Computed values

DD-PBE0 on HSE06 geometries predicts that a defect pair of boron at the gallium position and beryllium at the gallium position (B<sub>Ga</sub>–Be<sub>Ga</sub>) in wurtzite gallium nitride (charge 0, spin 1/2, about Cs symmetry, nucleus: Ga with 4 N at 1.95 Å, 4.5 Å from the atom with the most spin, mean of 2 alike) has an e²qQ/h for ⁶⁹Ga of 1.85 MHz and an atomic spin population (Voronoi partitioning) of 0.000 electrons.